First-principles data

| Formula | Space group | Case | Method | Mean outward shift of the defect site's first shell of neighbours [Å] | Largest shift of a host atom [Å] |
|---|---|---|---|---|---|
| PtNi3Si5 | P3m1 | neutral Ni vacancy (next to 1 Pt and 7 Si), 36-atom cell | r²SCAN | -0.070 | 0.302 |